Calculated properties

According to r2SCAN+U, MoV₂CrO₆ (R3, no. 146) has a second-order elastic constant C15 of 7.8 GPa.
At the DFT (r2SCAN) level, In₅Pd₂La₄ (P2/m, no. 10) shows a L* (CIELAB colour) of 78, an a* value of 1, a b* value of 6 and a CIELAB chroma of 6.
According to DFT (r2SCAN), Al₅TiSc₄ (P4/mmm, no. 123) has an average Bader volume of Sc of 12.6 Å^3, an average Bader volume of Ti of 13.6 Å^3 and an average Bader volume of Al of 24.3 Å^3.
At the r2SCAN + spin-orbit coupling level, Na3Mg2SbSe6 (C2/m) shows a r2SCAN+SOC band gap of 0.66 eV.
According to r2SCAN+U, CuLu₂Ge₄O₁₂ (P-1, no. 2) has a magnetic moment on the copper atom of 0.74 μB.
At the DFT (r2SCAN) level, Ga₈Pd₄Ba (I4/mmm, no. 139) shows a Ba 5d PDOS at EF (states/eV/Ba atom) of 0.51, a Pd 4d PDOS at EF (states/eV/Pd atom) of 0.26, a Ga 4s PDOS at EF (states/eV/Ga atom) of 0.077 and a Ga 4p PDOS at EF (states/eV/Ga atom) of 0.22.
According to DFT (r2SCAN), Ga₂Zn₂Mg (I4/mmm, no. 139) has a number of 3d electrons per zinc atom in filled states of 9.9, a Zn 3d-band center vs. EF (occupied states) of -7.81 eV, a number of 4s electrons per gallium atom in filled states of 1.3, a Ga 4s-band center vs. EF (occupied states) of -6.46 eV, a number of 4p electrons per gallium atom in filled states of 2.8 and a Ga 4p-band center vs. EF (occupied states) of -3.79 eV.
According to hybrid DFT (HSE06), CsRbSnSe3 (C2/m) has a theoretical minimum direct energy gap of 2.71 eV, a theoretical fundamental gap including spin–orbit effects of 2.63 eV and a theoretical lowest direct energy gap with spin–orbit effects of 2.65 eV.
At the r2SCAN+rVV10 level, Y₆PTe₃S₂ (C2/m, no. 12) shows a V/N of 25 Å3/atom.
At the r2SCAN+U+rVV10 level, NpMnTlCl₆ (P-31c, no. 163) shows a magnetic moment on the manganese atom of 4.49 μB, a magnetic moment on the neptunium atom of -3.68 μB and a magnetic moment on the chlorine atom of 0.03 μB.
According to r2SCAN+rVV10, Cs2GeBr5F (I4mm) has an n-type DOS effective mass of 0.46 m₀, a conduction band effective density of states Nc at room temperature of 7.8e+18 per cm³, an energy offset of the second conduction band from the first of 3.78 eV, an effective mass of holes of 1.4 m₀, a valence-band density-of-states effective mass of 2.8 m₀ and an effective valence band density of states (300 K) of 1.2e+20 per cm³.
According to DFT (r2SCAN), V3Rh4Pt (Pmma) has a Fermi-level DOS including spin-orbit effects of 0.61 per eV per atom and an atomisation energy per atom including spin-orbit effects of 5.44 eV/atom.